hafnium diboride (HfB<sub>2</sub>) (#191), bound O–vacancy pair, with the vacancy on the B site,, O in 1-fold B coordination | RPBE on rescaled r²SCAN geometries (remark: not checked against measurements) | E<sub>b</sub> of interstitial O to the vacancy (no ZPE, E<sub>b</sub> > 0 for attraction) 2.85 eV | O–vacancy binding energy (relative to interstitial O, positive for attraction, with r2SCAN ZPE correction) 2.89 eV
molybdenum phosphide (MoP) (#187), bound O–vacancy pair, with the vacancy on the P site,, O in 3-fold Mo coordination | PBEsol on rescaled r²SCAN geometries (remark: not checked against measurements) | E<sub>b</sub> of interstitial O to the vacancy (no ZPE, E<sub>b</sub> > 0 for attraction) 2.69 eV | O–vacancy binding energy (relative to interstitial O, positive for attraction, with r2SCAN ZPE correction) 2.71 eV